DFT results

1. SrTiO3 (space group I4/mcm), W migration by the interstitial mechanism, tetragonal, charge +6: DFT-r2SCAN (remark: In r2SCAN a form with the displaced host atom further from the guest, or the host further rearranged, lies up to 0.1 eV below the lowest compact form) migration barrier in all three dimensions 3.79 eV
2. HfO2, Hf migration by the vacancy mechanism, monoclinic, charge -4: DFT-HSE06 (remark: not checked against measurements) migration energy for a single jump over the second-shortest distance (3.42 Å) 3.15 eV
3. ordered zinc-blende Si0.5Ge0.5, Au_i migration, -1 charge state: RPA+ on r2SCAN's orbitals (remark: r2SCAN's gap at that k-point is only 0.16 eV in one structure, and the RPA is unsure at small gaps; r2SCAN's own value at that k-point differs by 0.31 eV from that with the cell's usual sampling, so the defect's levels disperse or its state differs) migration energy for three-dimensional diffusion 0.67 eV
4. HfSiO4 (space group I41/amd), S migration by the interstitial mechanism, zircon-type, charge -2: DFT-HSE06 (remark: In r2SCAN a form with the displaced host atom further from the guest, or the host further rearranged, lies up to 0.7 eV below the lowest compact form) migration energy along [0 0 1] 0.36 eV
5. zinc-blende ZnS, Sb_i migration, -1 charge state: RPA+ on r2SCAN's orbitals (remark: In r2SCAN a form with the displaced host atom further from the guest, or the host further rearranged, lies up to 0.2 eV below the lowest compact form; this method missed its lab check) migration energy for three-dimensional diffusion 0.46 eV
6. corundum alumina, As_i migration, -1 charge state: DFT-HSE06 (remark: this method missed its lab check) migration energy for three-dimensional diffusion 1.23 eV
7. zinc-blende aluminum arsenide, migration of the La_Al–Va_Al pair, -3 charge state: DFT-r2SCAN migration barrier in all three dimensions 2.49 eV
8. fluorite-type cobalt disilicide, migration of the Mn_Co–Va_Co pair: DFT-r2SCAN (remark: The search reached its limit of time before it had tried every likely hop, so a lower path is likelier than usual) migration energy barrier E_mig (for transport at least along [0 1 1]) 2.48 eV
9. wurtzite aluminum nitride, Sn_i migration, +4 charge state: RPA+ on HSE06's orbitals (remark: r2SCAN's barrier changed by -0.40 eV from the smaller supercell to the larger, so it may not be converged in the cell's size; In r2SCAN a form with the displaced host atom further from the guest, or the host further rearranged, lies up to 0.5 eV below the lowest compact form; this method missed its lab check) hopping barrier within the (0 0 1) plane 2.75 eV
10. TiO2 (space group I41/amd), Ge migration by the interstitial mechanism, anatase, charge +4: DFT-HSE06 migration barrier in all three dimensions 1.40 eV
11. ZnSe, He migration by the interstitial mechanism, zinc-blende, charge 0: DFT-HSE06 (remark: this method missed its lab check) migration energy for three-dimensional diffusion 0.63 eV
12. Ge, V migration by the interstitial mechanism, diamond-cubic, charge +1, unpaired electrons: 4: RPA+ on r2SCAN's orbitals (remark: r2SCAN's gap at that k-point is only 0.50 eV in one structure, and the RPA is unsure at small gaps) migration energy for three-dimensional diffusion 0.60 eV